Computed values

At the r2SCAN level, intermetallic VIr5 [Cmmm, orthorhombic] shows a density of states at the Fermi level with spin-orbit coupling of 0.53 per eV per atom and a cohesive energy with SOC of 6.45 eV per atom.
According to r²SCAN+rVV10, C3H6O2 [P21/c] has a valence-band separation Ev1 − Ev2 of 0.00 eV.
At the r2SCAN level, Ba2PdAg2 [C2/m] shows a C46 of 0.4 GPa.
According to r²SCAN+U+rVV10, Fe(BF4)3 [P6_3/m, hexagonal] has a principal EFG component Vzz at the Fe site of -5.30 ×10²¹ V/m², an EFG asymmetry parameter η at the Fe site of 0.00, a principal EFG component Vzz at the B site of -1.37 ×10²¹ V/m², an EFG asymmetry parameter η at the B site of 0.58, an absolute value of the nuclear quadrupole coupling constant of boron of 1.35 MHz and a maximum boron nuclear quadrupole resonance (NQR) frequency of 0.710 MHz.